Computed values

Task: estimate the DFT-PBE result for the (100) surface of TiNbO4 (Cmmm) (10.0 Å film).
Answer: average nearest-neighbor distance 1.932 Å, film thickness measured between the outermost atomic centers 9.187 Å and shortest interatomic distance 1.831 Å

Q: What does DFT (LDA) give for the (100) surface of Sc4O3Se2S (C2) (4.4 Å film)?
A: The ionisation energy is 5.56 eV.

Q: What does DFT-PBE give for Co3Cu2 (Immm)?
A: The magnetic moment per atom is 0.93 μB per atom.

Task: estimate the DFT-PBE result for a (110) slab of cubic KTl2Bi (Fm-3m) (11.5 Å thick).
Answer: average nearest-neighbor distance 3.427 Å, film thickness measured between the outermost atomic centers 9.536 Å and shortest interatomic distance 3.314 Å

Q: What does PET-MAD-S 1.6 (machine-learned potential) give for orthorhombic PtPdGe2 (Pmn21)?
A: The volume is 16.3 Å³/atom.

Q: What does AM05 give for a (111) slab of cubic VZn3 (Pm-3m) (6.5 Å thick)?
A: The electronic density of states near the Fermi level (within about 0.2 eV) is 1.343 states/eV per atom.

Q: What does DFT-PBEsol give for a (10-10) slab of trigonal LuF3 (P-3m1) (6.6 Å thick)?
A: The average nearest-neighbor distance is 2.132 Å, the film thickness measured between the outermost atomic centers is 5.317 Å and the shortest interatomic distance is 2.116 Å.

Q: What does DFT-r2SCAN give for neutral V_{Cu} in stannite Cu2HgSnSe4 (I-42m) (calculated in a cell of 32 atoms)?
A: The calculated E_LUMO − E_HOMO is 0.000 eV.